N12 gives Cd3MgS2Se2 (space group R-3m) a hole effective mass (harmonic mean over directions) of 0.537 m₀.